Simulation summary

| Formula | Space group | Method | Result |
|---|---|---|---|
| Sr2HfO4 (strontium hafnium oxide) | I41/acd | r2SCAN meta-GGA | average atomic basin volume of strontium from Bader analysis 17.4 Å³; average atomic basin volume of hafnium from Bader analysis 9.6 Å³; average atomic basin volume of oxygen from Bader analysis 15.4 Å³ |
| La2MgPt3P4 | P-4m2 | r2SCAN meta-GGA | average atomic basin volume of lanthanum from Bader analysis 20.8 Å³; average atomic basin volume of magnesium from Bader analysis 5.7 Å³; average atomic basin volume of platinum from Bader analysis 21.0 Å³; average atomic basin volume of phosphorus from Bader analysis 18.7 Å³ |
| Na5FeO4 (sodium iron oxide) | Pbca | r²SCAN+U | average atomic basin volume of sodium from Bader analysis 9.1 Å³; average atomic basin volume of iron from Bader analysis 9.9 Å³; average atomic basin volume of oxygen from Bader analysis 20.5 Å³ |
| intermetallic MgZr2Pd3 | P-3m1 | r2SCAN meta-GGA | average atomic basin volume of magnesium from Bader analysis 5.7 Å³; average atomic basin volume of zirconium from Bader analysis 14.2 Å³; average atomic basin volume of palladium from Bader analysis 24.2 Å³ |
| PbIn2I6 | R3 | r²SCAN+rVV10 | average atomic basin volume of lead from Bader analysis 29.4 Å³; average atomic basin volume of indium from Bader analysis 25.6 Å³; average atomic basin volume of iodine from Bader analysis 47.5 Å³ |
| intermetallic La5Ir6In11 | Cmmm | r2SCAN meta-GGA | average atomic basin volume of lanthanum from Bader analysis 22.6 Å³; average atomic basin volume of iridium from Bader analysis 25.0 Å³; average atomic basin volume of indium from Bader analysis 22.5 Å³ |
| Rh2(SeO3)3 | P63/m | r2SCAN meta-GGA | average atomic basin volume of rhodium from Bader analysis 12.2 Å³; average atomic basin volume of selenium from Bader analysis 17.0 Å³; average atomic basin volume of oxygen from Bader analysis 13.5 Å³ |
| Tl3MnSn2Te6 (thallium manganese tin telluride) | C2/m | r²SCAN+rVV10 | average atomic basin volume of thallium from Bader analysis 29.7 Å³; average atomic basin volume of manganese from Bader analysis 14.1 Å³; average atomic basin volume of tin from Bader analysis 23.1 Å³; average atomic basin volume of tellurium from Bader analysis 36.8 Å³ |
| Sr3DyRhO6 (strontium dysprosium rhodium oxide) | R-3c | r2SCAN meta-GGA | average atomic basin volume of strontium from Bader analysis 16.2 Å³; average atomic basin volume of dysprosium from Bader analysis 14.0 Å³; average atomic basin volume of rhodium from Bader analysis 11.5 Å³; average atomic basin volume of oxygen from Bader analysis 13.7 Å³ |
| intermetallic CaY2Zn2 | Cmcm | r2SCAN meta-GGA | average atomic basin volume of calcium from Bader analysis 15.7 Å³; average atomic basin volume of yttrium from Bader analysis 23.9 Å³; average atomic basin volume of zinc from Bader analysis 31.7 Å³ |
| TlGaSiO4 | P31c | r2SCAN meta-GGA | average atomic basin volume of thallium from Bader analysis 28.8 Å³; average atomic basin volume of gallium from Bader analysis 8.6 Å³; average atomic basin volume of silicon from Bader analysis 2.8 Å³; average atomic basin volume of oxygen from Bader analysis 16.5 Å³ |
| intermetallic CaHfTaIr2 | I-4m2 | r2SCAN meta-GGA | average atomic basin volume of calcium from Bader analysis 14.0 Å³; average atomic basin volume of hafnium from Bader analysis 14.8 Å³; average atomic basin volume of tantalum from Bader analysis 17.2 Å³; average atomic basin volume of iridium from Bader analysis 30.0 Å³ |